Calculated properties

HSE06 run on BiGaInN (Pmn2_1) finished: calculated band gap E_g = 0.0 eV
HSE06 run on AlZn (Cm), constrained to the AlCu lattice finished: calculated band gap E_g = 0.0 eV
PBEsol run on Bi2LaLi (P4/nmm) finished: lowest zone-centre optic mode frequency (negative when imaginary) = 45.28 cm^-1
PBEsol run on CdCl6Na2Pb (R3), [1-100] axis strained uniaxially by +1% finished: average volume per atom = 26 Å3/atom
GLLB-SC run on In2MgSe6Zn2 (P1), biaxially strained by +2% in the (100) plane finished: calculated E_g (direct) = 2.136 eV
PBEsol run on ScInGaN3 (P3m1), +0.75% uniaxial strain along [0001] finished: strain energy per atom = 0.671 meV/atom, tension-positive uniaxial stress = 2.687 GPa
r²SCAN run on CdAgCu (I4mm) (remark: doubtful) finished: ⟨v_F⟩ = 12.95 10⁵ m/s
LDA (VWN) run on H6LuNaRu (F-43m), shear strain of +6.75% between the [110] and [001] directions finished: calculated E_g (direct) = 2.494 eV
PBEsol run on AgGaO8Te2 (C2/m), constrained to the AgInTe2O8 lattice (remark: without LO-TO splitting) finished: highest-frequency Γ mode without LO–TO splitting = 781 cm^-1
LDA run on Cr2Pt3 (I4/mmm) (remark: doubtful) finished: average volume per atom = 13 Å3/atom
LDA run on MgAl2O4 (Cmcm) finished: calculated E_g (direct) = 5.183 eV
PBEsol run on BeS2Zn (R3m), (0001)-plane biaxial strain: +1.6%, cell clamped out of plane finished: calculated band gap E_g = 2.8 eV
PBEsol run on GeSeTe (P3m1) (remark: doubtful: the cell and its end members may not have kept one structure) finished: energy of mixing ΔE_mix (reference states: GeTe2 and GeSe2, both in space group P-3m1) = 39.50 meV/atom
r²SCAN run on Al3Fe4Mn2Sn3 (Imm2) finished: average distance between Al and its 6 nearest neighbours = 2.594 Å
r²SCAN run on Zn3Cu (Pmmm) finished: ρ = 8.164 g cm⁻³, mean distance to the closest neighbouring atom = 2.601 Å, a-axis length = 2.784 Å, cell parameter along the b axis = 3.520 Å, c-axis length = 5.390 Å, average distance from the Zn site to its 12 nearest neighbors = 2.665 Å
HSE06 run on FeLa2O6Ti (P2_1/c) finished: average distance from the Fe site to its 6 nearest neighbors = 2.129 Å
SevenNet-l3i5+D3(BJ) (machine-learned potential) run on BaCaLaNbO6 (Cm) (remark: doubtful: the cell and its end members may not have kept one structure) finished: energy of mixing ΔE_mix (reference states: Ba2LaNbO6 and Ca2LaNbO6, both in space group C2/m) = 13.51 meV/atom
PBEsol run on Hf2TaZr (Fm-3m) finished: lowest zone-centre optic mode frequency (negative when imaginary) = -34.78 cm^-1
LDA run on GeZr3 (Pm-3m) finished: density of electronic states g(E) within roughly 0.2 eV on either side of the Fermi level = 1.179 states/eV per atom, ⟨v_F⟩ = 3.476 10⁵ m/s
DD-RSH-CAM run on CsAuS (Cmcm) finished: calculated E_g (direct) = 3.902 eV
PET-OMat-S (machine-learned potential) run on AgLu2Mg (Fm-3m) finished: G_VRH = 29.20 GPa, Young's modulus E in the Hill approximation = 74.43 GPa, single-crystal elastic constant C11 = 82.97 GPa, single-crystal elastic constant C12 = 41.12 GPa, single-crystal elastic constant C44 = 36.49 GPa, VRH Poisson's ratio = 0.275
rVV10 run on PtS5SeSn2 (P3m1) finished: lowest zone-centre optic mode frequency (negative when imaginary) = 25.07 cm^-1
SOGGA11 run on Cu2GaTi (F-43m) (remark: without LO-TO splitting) finished: highest-frequency Γ mode without LO–TO splitting = 252 cm^-1
HSE06 run on Pb3S2Se2Sn (Cmmm), at p = 6 GPa finished: average volume per atom = 25 Å3/atom
r²SCAN run on GeLu2MgO6 (R3), biaxially strained by -1.2% in the (0001) plane finished: average volume per atom = 11 Å3/atom
PET-OMat-S (machine-learned potential) run on BaGe2MgZn2 (C2/m) finished: maximum phonon frequency at Γ (simulation cell) = 222.5 cm^-1
r²SCAN run on BrFrI2K2 (Cm) (remark: doubtful) finished: hole conductivity effective mass (directional harmonic mean) = 1.828 mₑ
PBEsol run on trirutile-type MgO6Ta2, [110] axis strained uniaxially by -0.8% finished: lowest zone-centre optic mode frequency (negative when imaginary) = 25.25 cm^-1
HISS run on ordered HfS0.25Se1.25Te0.5 (Pm) finished: calculated band gap E_g = 0.4 eV
LDA run on GeSe2 (P6_3mc), biaxially strained by -4.5% in the (0001) plane finished: average volume per atom = 21 Å3/atom
r2SCAN+D3(BJ)-ATM run on O2SSb2 (Pnnm) finished: conduction-band effective mass = 0.24 mₑ
HSE12s run on NiS2 (P-3m1) finished: density of electronic states g(E) within roughly 0.2 eV on either side of the Fermi level = 0.299 states/eV per atom, ⟨v_F⟩ = 3.590 10⁵ m/s